{"formula": "Li/Ga co-substituted wurtzite ZnO with cation-site fractions of 16.7% Li and 16.7% Ga", "case": "stress-free, one quasi-random Zn32Li8Ga8O48 cell", "xc": "DFT (LDA)", "remark": "the same calculation in r2SCAN+rVV10 missed its lab check", "εxx^∞ (x ⊥ c)": 4.53, "ion-clamped dielectric constant parallel to c": 4.64}